Calculated properties

| Crystal | Symmetry | Case | Functional | Mean outward displacement of first-shell atoms from the defect site [Å] | Maximum displacement of a host atom from its unrelaxed position [Å] |
|---|---|---|---|---|---|
| WTiS2Te2 | P-6m2 | neutral Te-on-Ti antisite, 24-atom cell | PBE+D3(BJ) | 0.256 | 0.417 |
| GeSiO4 | P21 | neutral O vacancy (site 4 of 4), 24-atom cell | DFT-PBE | -0.278 | 0.388 |
| IrPtAl2 | P4/mmm | neutral Al vacancy, 32-atom cell | DFT-PBE | -0.017 | 0.134 |
| Ta2NbN3 | P-6, No. 174 | neutral tantalum on the niobium site, 36-atom supercell | DFT-PBE | -0.011 | 0.011 |